| Crystal | Space group | System | Method | Result |
|---|---|---|---|---|
| CrGe2O6 | Fdd2, No. 43 | - | r²SCAN | ρ_calc 5.79 g cm⁻³; ΔE vs. competing phases 24 meV per atom; E_coh 5.06 eV/atom |
| AlO(NO3) | F-43m | - | derived from DFT (r²SCAN) | r²SCAN bandgap before the G₀W₀ correction 1.26 eV |
| Co3In3P4 | Fm-3m, No. 225 | - | r²SCAN+rVV10 | ρ_calc 6.65 g cm⁻³; ΔE vs. competing phases 264 meV per atom; E_coh 3.83 eV/atom; DOS at E_F 0.32 per eV per atom |
| AgGaSn | F-43m | no spin | r²SCAN+rVV10 | average volume per atom 21.9 Å³ per atom |
| CoZn2Si | P21, No. 4 | - | r²SCAN | formation enthalpy -0.11 eV/atom |
| SnV2O5 | C2/c, No. 15 | - | r²SCAN+U | maximum local moment m_max 1.46 μ_B; magnetic polarization J 0.00 T; energy change from FM to the most stable non-FM ordering -30 meV per magnetic atom |
| MnAlSi | P4/nmm, No. 129 | double counting: fixed, bands: r2scan, kelvin: 600 | r²SCAN+DMFT at 600 K with a fixed double counting, paramagnetic | gap in the paramagnetic DMFT spectral function 0.0 eV; DMFT long-time local moment along one axis in the paramagnetic state, maximum over sites 1.54 μ_B; highest DMFT-calculated instantaneous local moment along the quantization axis 2.32 μ_B |
| Co2PdGa2 | Immm | - | r²SCAN | ρ_calc 9.15 g cm⁻³; ΔE vs. competing phases 183 meV per atom; E_coh 4.00 eV/atom; DOS at E_F 0.39 per eV per atom |